Calculated properties

Ni2GeSi (space group P21/m), at 5 GPa by MS2 -> DOS within ~0.2 eV of E_F 0.266 states/eV per atom